Calculated properties

[transition-state theory on rev-vdW-DF2//r²SCAN+rVV10 (no better than guessing on published processes)] bare Mo(110) versus amorphous SiO2 with 4.1 OH per nm², initial uptake of Mo(CO)6 after the inhibitor ethanol (100 Pa; a full layer wherever it stays), precursor at 10 Pa (remark: this method missed its lab check on sticking probabilities; first steps on ideal surfaces, not a film's selectivity; one patch of a glass that a learned potential made; the slab has a lower form; this approach missed its lab check on selectivity; uptake on Mo(110) is rough): log10(R_Mo(110)/R_SiO2) for uptake at 150 °C = -16.3, log10(R_Mo(110)/R_SiO2) for uptake at 250 °C = -13.7, log10(R_Mo(110)/R_SiO2) for uptake at 350 °C = -11.9